DFT results

Within r2SCAN on HSE06 geometries, Al on Si's site next to Al on Si's site in ZrSiO4 (I41/amd) (charge -1, spin 1/2, about Cs symmetry, nucleus: O with 1 Si at 1.63 Å and 2 Zr at 2.13 to 2.32 Å, 2.79 Å from the atom with the most spin, mean of 2 alike) (remark: this charge is never the stable one; the sign means little, as η is near 1) is found to have a quadrupole coupling eQVzz/h of ¹⁷O of 2.47 MHz.
Vanadium on the Ti site in anatase titanium dioxide (#141) (charge -1, spin 1, about C2v symmetry, nucleus: Ti with 6 O at 1.88 to 1.99 Å, 3.75 Å from the atom with the most spin, mean of 2 alike) was studied in DD-PBE0 on HSE06 geometries (remark: hardly checked against measurements for such a metal), where its isotropic ⁴⁷Ti hyperfine coupling a equals 0.92 MHz and its axial ⁴⁷Ti hyperfine coupling b (A∥ = a + 2b) equals 0.21 MHz.
Au on the Si site (Au_Si) in 3C-silicon carbide (#216) (3C polytype, charge +1, spin 1, about C1 symmetry, nucleus: C with 3 Si at 1.86 to 1.90 Å and 1 Au at 2.10 Å, 3.46 Å from the atom with the most spin) was studied in r2SCAN on HSE06 geometries (remark: the ground state is unsure; in a test radical the isotropic part was over 25% off the all-electron value), where its isotropic ¹³C hyperfine coupling a equals 21.7 MHz and its axial ¹³C hyperfine coupling b (A∥ = a + 2b) equals 12.3 MHz.
An In atom (bonded to 5 O; to 6 O without the defect; 2.49 Å from the defect) at an O vacancy (charge +2; the missing O was bonded to 2 In and 1 Ga; nearest metals Ga at 2.1 Å, In at 2.5 Å, In at 2.7 Å, In at 3.1 Å and In at 3.2 Å) in amorphous oxide of In and Ga in the atomic ratio 3:1 was studied in LAK on r2SCAN geometries (remark: such values missed their lab check, which had only other elements; a learned potential made the glass), where its quadrupole coupling C_Q of ¹¹⁵In equals -277 MHz.
Within DD-r2SCAN, Mg on Ga's site next to a vacancy of Ga in beta-Ga2O3 (C2/m) (on the Ga site with 4 O neighbours at a mean 1.84 Å and the Ga site with 6 O neighbours at a mean 2.00 Å, net spin 2 μB at charge -2 and 1 μB at charge -3, in a metastable form at charge -3) (remark: the pair isn't bound at some charges; the host also self-traps holes; its two charges lie on unlike sites; such values missed their lab check) is found to have an emission width at 0 K (hole capture at charge -3) of 0.59 eV.
HCO adsorbed on Ru(0001) already carrying 11.8 O adatoms per square nanometre (surface cell area 1.02 nm²) was studied in RPBE//rev-vdW-DF2 (remark: the same calculation in rev-vdW-DF2 missed its lab check on clean surfaces), where its formation energy (against CH4(g), H2O(g) and H2(g)) equals 2.78 eV.
Within ωB97M-V//r2SCAN+rVV10, the reaction Al* + F* + CH3OH(g) → Al(OCH3)* + HF(g) at a top Al atom (originally bonded to 3 F and 3 O) on fluorinated α-Al2O3(0001), with 10.2 F per nm² (in a rebuilt form of the surface, 1.37 nm² cell) (remark: not checked against measurements; the surface has many rebuilt forms, and lower ones may exist) is found to have a reaction energy of the ligand's uptake of -0.58 eV.
Within HSE, a pair made of Y on the Zr site and Mg on the Zr site (Y_Zr–Mg_Zr) in monoclinic zirconia (#14) (lowest-energy configuration for each charge state) (remark: not checked against measurements) is found to have a change in formation energy at a hydrostatic volume change of -1.5% (charge -1, Fermi level at the valence band top) of 116 meV, a change in formation energy at a hydrostatic volume change of +1.5% (charge -1, Fermi level at the valence band top) of -76 meV, a change in formation energy at -2% biaxial strain in the (001) plane (charge -1, Fermi level at the valence band top) of 285 meV, a change in formation energy at +2% biaxial strain in the (001) plane (charge -1, Fermi level at the valence band top) of -308 meV, a change in formation energy at -1% strain under uniaxial stress along [100] (charge -1, Fermi level at the valence band top) of 125 meV and a change in formation energy at +1% strain under uniaxial stress along [100] (charge -1, Fermi level at the valence band top) of -121 meV.